{"compound": "InAlO3", "space_group": "P63/mmc", "method": "G0W0 with the Bethe-Salpeter equation (from r2SCAN)", "remark": "estimated for the indirect exciton, with the direct one at 4.89 eV", "calculated G0W0+BSE optical gap [eV]": 4.46}